hcp Cd, neutral lattice vacancy (Va_Cd), 36-atom supercell, elemental reference states | r²SCAN | defect formation energy: 0.3 eV [expt.: Cd (P63/mmc): vacancy formation energy 0.38 eV (electrical resistivity vs temperature)]
FeCoB2 (Pmc21) | LDA | density of states within about 0.4 eV of the Fermi level: 0.725 states/eV per atom | spin polarisation near the Fermi level: -45.67 % | largest spin moment on one atom: 0.981 μB
Sb2Se2Te (R3m), Re substituting for Sb (next to 6 Se), 12.5% Re | PBEsol+SOC (remark: doubtful) | net spin moment of the cell: 0.246 μB | largest spin moment on one atom: 0.125 μB | largest orbital moment on one atom, in size: 0.021 μB
In2CoZr6 (P-62m), substitutional scandium on the zirconium site (Sc_Zr) (13-fold site), 1 out of 18 | r²SCAN | lattice constant a: 8.102 Å | lattice constant c: 3.410 Å | mean distance from the doped site to its 13 nearest neighbours: 3.235 Å | change in volume per atom: 0.174 %
Al2RhZr6 (P-62m), neutral vacant aluminum site (Va_Al), 27-atom simulation cell | vdW-DF | density of states within about 0.4 eV of the Fermi level: 1.127 states/eV per atom
Zn2HgS3 (Fdd2) | HSE06 | computed smallest direct gap: 2.142 eV
Zr3Pt3ZnAl2 (Amm2), (010) surface, 18.3 Å film | GGA-PBEsol | density of states within about 0.2 eV of the Fermi level: 0.650 states/eV per atom
ordered Cu5Hg2Al0.5Ga0.5 (Cmmm) | r²SCAN | energy of formation: 0.0 eV per atom
Sc3Se (Cmcm), (001)-oriented surface, 8.5 Å thick layer | GGA-PBEsol | surface energy: 1.6 J/m²
InMgSrBa (F-43m), substitutional silver on the magnesium site (Ag_Mg), 1 out of 8 | rMS-RPBEl | density of states within about 0.4 eV of the Fermi level: 0.785 states/eV per atom
FeCsS2O8 (P-3), substitutional nitrogen on the oxygen site (N_O) (2-fold site), N doping level: 4.17% | r²SCAN-L (remark: not the ground state) | computed widest gap near the Fermi level: 0.872 eV | computed gap between filled and empty levels: 0.872 eV
TiCaF6 (C2/m), (010)-oriented surface, 11.6 Å thick layer | GGA-PBEsol | surface energy: 0.5 J/m²
CoW (R-3m), (10-10)-oriented surface, 3.9 Å thick layer | r²SCAN | mean distance to the nearest neighbour: 2.472 Å | distance between the film's outermost nuclei: 2.708 Å | shortest distance between two atoms: 2.340 Å
ordered NaTaSe0.5S1.5 (P3m1), (11-20)-oriented surface, 8.5 Å thick layer | HISS | computed band gap: 0.0 eV
CuMg5O6 (C2/m), substitutional silver on the copper site (Ag_Cu), 1 out of 4 | r²SCAN | substitution energy: 1.9 eV
FeMnCaSi2 (I-4m2), (100)-oriented surface, 3.8 Å thick layer | r²SCAN (remark: doubtful) | density of states within about 0.2 eV of the Fermi level: 0.576 states/eV per atom | spin polarisation near the Fermi level: -19.89 %
SnAuAgS2Te (Cc) | HSE06 (remark: doubtful: it includes the strain energy of another functional's geometry) | energy of mixing from Ag2SnS2Te and Au2SnS2Te in the Cmc21 structure: 9.967 meV/atom
Cu4Au3Mn (Pmma) | r²SCAN | lattice constant a: 8.870 Å | lattice constant b: 5.598 Å | lattice constant c: 4.595 Å
MoGeSi (P4/nmm), (100)-oriented surface, 3.4 Å thick layer | r²SCAN+SOC (remark: doubtful: so small a gap may close between the k-points) | computed band gap: 0.0 eV
ordered In0.5Ga0.5As0.25Sb0.75 (Pm), neutral interstitial arsenic (As_i), 32-atom simulation cell | PBE0 | computed widest gap near the Fermi level: 0.959 eV | computed gap between filled and empty levels: 0.959 eV | net spin moment of the cell: 1 μB | largest spin moment on one atom: 0.190 μB
In2TeS5 (P1) | GGA-PBEsol | static permittivity: 16
Hf8Ni3Ge (P422) | PBEsol+DMFT | largest lasting moment of a d shell in the paramagnet: 0.065 μB | largest instantaneous moment of a d shell: 1.058 μB | mass enhancement of the quasiparticles: 1.039
RuLaBa2O6 (R-3), substitutional sodium on the barium site (Na_Ba), 1 out of 6 | r²SCAN+rVV10 (remark: not the ground state) | net spin moment of the cell: 8 μB | largest spin moment on one atom: 1.722 μB
SnNb4C2P (P-6m2), substitutional aluminum on the tin site (Al_Sn), 1 out of 4 | GGA-PBEsol | substitution energy: -0.1 eV